[rSCAN] Ca3FeO4 (space group Pm-3m): magnetization M = 0.5 Bohr magnetons per atom